HZO (Pc), +2% (100) biaxial strain by GW (G0W0@PBE) -> calculated bandgap 5.3 eV
MgCdZn2O4 (P3m1), P3m1 ordering, 10% unlike pairs by HSE06@PBE -> calculated bandgap 1.8 eV
ZrPtS4 (P2/c), at p = 1 GPa by r2SCAN+D3(BJ)-ATM -> calculated bandgap 0.9 eV
cobalt hexafluorozirconate (Fm-3m), keeping the CrZrF6 lattice by GGA-PBE -> calculated bandgap 0.0 eV
InGaAsSb (Pmm2), +1.5% biaxial strain in the (010) plane by DFT-LDA -> calculated bandgap 0.0 eV
TaNbI8 (P422) by HSE (remark: doubtful: the step to a band edge, which was taken from another method's bands, may not hold here) -> calculated bandgap 0.2 eV
WSeTe (Amm2) by B3LYP -> calculated bandgap 1.4 eV
Al2AsSb (Cm), Cm ordering, 61% unlike pairs by HSEsol -> calculated bandgap 1.6 eV